DFT results

## bare Ru(0001), surface Ru atom (bonded to 9 Ru, and to C and Ru of the adsorbate; 0.1 Å above the adsorbate-free surface's top heavy atom) beside intact adsorbed RuCp2, coverage 0.99 per nm²
PBEsol ΔSCF on r2SCAN+rVV10 geometries results
remark: its lab check passed, but had no case like this; partly dissociated, with a bond stretched by over 18%
core-level Ru 3d5/2 binding energy (from the Fermi level, calibrated to one measured line): 279.86 eV
core-level Ru 3d5/2 binding-energy shift (relative to the substrate's own line): -0.13 eV